Calculated properties

According to DFT (r2SCAN), interstitial chlorine in amorphous indium gallium zinc oxide (In:Ga:Zn = 4:1:1) (charge -1, as a chloride ion, with Cl bonded to In at 2.60 Å, In at 2.66 Å, In at 2.90 Å, In at 2.92 Å) (remark: a learned potential made the glass; a lower form exists) has a wavenumber of the highest harmonic normal mode of the defect in a frozen host of 280 cm^-1 and a Bader charge of that Cl of -0.70 e. According to DFT (r2SCAN), oxygen interstitial (O_i) in low-density amorphous InGaZnO4, density 5.53 g/cc (charge -2, as an oxide ion, with O bonded to Ga at 1.84 Å, In at 2.16 Å, In at 2.27 Å, Zn at 2.32 Å) (remark: a learned potential made the glass) has a wavenumber of the highest harmonic normal mode of the defect in a frozen host of 597 cm^-1 and a Bader charge of that O of -1.31 e. According to DFT (r2SCAN), interstitial oxygen in amorphous indium gallium zinc oxide (In:Ga:Zn = 2:1:3) (charge -2, as an oxide ion, with O bonded to Zn at 1.89 Å, Zn at 1.92 Å, Zn at 2.08 Å, Zn at 2.11 Å) (remark: a learned potential made the glass) has a wavenumber of the highest harmonic normal mode of the defect in a frozen host of 577 cm^-1 and a Bader charge of that O of -1.30 e. At the DFT (r2SCAN) level, the Cl_O defect in a-In-Ga-O (In/Ga = 1/5) (charge +1, as a chloride ion, with Cl bonded to Ga at 2.24 Å, Ga at 2.39 Å) (remark: a learned potential made the glass) shows a wavenumber of the highest harmonic normal mode of the defect in a frozen host of 283 cm^-1 and a Bader charge of that Cl of -0.57 e. According to DFT (r2SCAN), interstitial chlorine in amorphous indium gallium zinc oxide (In:Ga:Zn = 2:3:1) (charge -1, as a chloride ion, with Cl bonded to In at 2.57 Å, In at 2.65 Å, In at 2.76 Å) (remark: a learned potential made the glass) has a wavenumber of the highest harmonic normal mode of the defect in a frozen host of 247 cm^-1 and a Bader charge of that Cl of -0.65 e.